DFT results

| formula | symmetry | functional | B0 [GPa] |
|---|---|---|---|
| Sc2LaO4 | Cmcm | DFT (r2SCAN) | 171 |
| AuTlCl4 | C2/c | r²SCAN+rVV10 | 19 |
| AlGaCu2Se4 | P2221 | DFT (r2SCAN) | 71 |
| Sr3Au4Si4 | Immm | DFT (r2SCAN) | 79 |